Crystal, Symmetry, Case, Method, Remark, Result
gas-phase dissociative ionization e⁻ + BMe2(O2CH) → BMe(O2CH) + CH3⁺ + 2 e⁻, -, -, PBE0-D3(BJ)//ωB97X-D3(BJ), not checked against measurements, thermodynamic energy threshold E_thr at 0 K 13.30 eV
Cl2 adsorbed on a freestanding MoS2 monolayer with one S vacancy per 16 top-layer S sites, -, "adsorbed as the whole molecule, 0.72 per square nanometre", r2SCAN+rVV10, "at best metastable, as a reacted form is lower in r2SCAN+rVV10", net charge of the adsorbed species by Bader partitioning -0.09 e; change in vacuum level on adsorption 0.27 eV
wurtzite Al0.83Sc0.17N with compensating vacancies on 4.17% of the cation sites and compensating vacancies on 4.17% of the N sites, -, "stress-free, one quasi-random Al38Sc8N46 cell, single domain", r2SCAN, -, "e33 2.09 C m⁻²; e31 -0.73 C m⁻²; e15 -0.25 C m⁻²; clamped-film piezoelectric coefficient e31,f -1.77 C m⁻²"
zinc-blende GeSi, F-43m, "interstitial B, ordered model, charge +1", PBEsol, "from a small supercell, whose images affect the defect strongly", B self-force constant along the softest principal axis 6.0 eV/Å²; intermediate principal value of the onsite force-constant tensor Φ_ii of the boron atom 6.0 eV/Å²; on-site IFC of B (stiffest axis) 15.1 eV/Å²
rutile TiO2 with 2 Ti replaced by La and 1 oxygen vacancy in a supercell of 8 formula units, -, "minimum-energy configuration among those examined, symmetry P1, at zero applied stress", r2SCAN+rVV10, not checked against measurements; the rutile cell is probably only metastable; the rutile cell is partly reconstructed, O-projected weight of the valence band edge 0.96; Ti weight at the conduction band minimum (CBM) 0.89; O weight at the conduction band minimum (CBM) 0.10
"TiN(111) covered by a complete O layer continuing the N sublattice, with H on one third of the O atoms", -, "reaction O-H* + HfCp2Me2 → O-Hf(C5H5)Me2* + CpH (HfCp2Me2 = bis(cyclopentadienyl)dimethylhafnium), surface cell area 0.93 nm², p = 10 Pa", transition-state theory on optB88-vdW//r2SCAN+rVV10, r2SCAN+rVV10 missed its lab check on sticking probabilities; a lower path may exist; a structure isn't fully relaxed; crowded by its periodic images; the path was followed in a higher electronic state; the saddle may be that of another motion; with estimated vibrations, "lg(r_net / s⁻¹) per site, competing pathways excluded, T = 150 °C -7.0; lg(r_net / s⁻¹) per site, competing pathways excluded, T = 250 °C -5.9; lg(r_net / s⁻¹) per site, competing pathways excluded, T = 350 °C -5.2; lg(r_net / s⁻¹) per site, competing pathways excluded, T = 450 °C -4.6"
(101) surface of α-cristobalite SiO2 with a single-silanol density of 4.9 nm⁻², -, "N atom (in C6H20HfLaN3O2; bonded to 2 C and Hf; one of 2 alike) of the adsorbed product of the step La-O-H* + Hf(NMe2)4 → La-O-Hf(NMe2)3* + HNMe2 (earlier: LaCp3 binds at O-H and loses Cp as CpH, then H2O replaces the grafted group's Cp with OH, releasing CpH (twice)), adsorbate coverage of 0.61 per nm²", PBEsol ΔSCF on r2SCAN+rVV10 geometries, "its lab check passed, but had no case like this; the product may have lower forms; less sure, as electrons probably drifted into a level that the hole pulls down", N 1s core-electron binding energy (CEBE) from the adsorbate-free substrate's vacuum level on a scale anchored to one measured line 403.33 eV
"amorphous multicomponent oxide with In, Ga and Zn cations in a mole ratio of 3:1:2", -, "O atom (bonded to 2 In and 2 Zn at 1.96 to 2.21 Å), defect-free, melt-quenched sample 1", r2SCAN, "such values missed their lab check; a learned potential made the glass; the sign means little, as η is near 1", ¹⁷O C_Q 2.29 MHz; η (EFG) 0.98
self-trapped holes (a peroxide at charge +2) in amorphous In-Ga-Zn oxide (In:Ga:Zn = 4:1:1), -, "on atoms within a few Å of an O site at the top of the valence band, originally bonded to Zn at 2.01 Å, Zn at 2.02 Å, In at 2.13 Å, In at 2.27 Å", r2SCAN, "a learned potential made the glass; not checked against measurements, and a related check on crystals missed; a single hole may be bound too weakly; one site in one model; the holes would rather be in the valence band", effective correlation energy U_eff -0.43 eV
"amorphous multicomponent oxide with In, Ga and Zn cations in a mole ratio of 5:1:6", -, "In atom (bonded to 4 O at 2.05 to 2.12 Å), defect-free, melt-quenched sample 4", HSE06 on r2SCAN geometries, "such values missed their lab check, which had only other elements; a learned potential made the glass", ¹¹⁵In NMR quadrupolar coupling parameter C_Q 184 MHz
CrB-type NbB, Cmcm, "averaged over orientations, single crystal with fully diffuse surfaces", r2SCAN+SOC + a Boltzmann size-effect model, not checked against measurements; its bulk resistivity comes from a calculation that missed its lab check, "film resistivity ρ at t = 5 nm, T = 295 K 24.1 μΩ-cm; film resistivity ρ at t = 10 nm, T = 295 K 17.5 μΩ-cm; film resistivity ρ at t = 20 nm, T = 295 K 13.8 μΩ-cm; film resistivity ρ at t = 50 nm, T = 295 K 11.5 μΩ-cm"
polar orthorhombic (Pca21) HfO2 with Sr on 3.12% of the cation sites and compensating vacancies on 1.56% of the O sites, -, "(111)-oriented film, ε = +1% (biaxial), one Hf31SrO63 special quasirandom structure, monodomain, x1 along the long cell axis, x3 along P referenced to fluorite", r2SCAN, not checked against measurements, e33 -1.26 C m⁻²; e31 -2.15 C m⁻²; e32 -1.61 C m⁻²; e15 -0.42 C m⁻²; e24 0.50 C m⁻²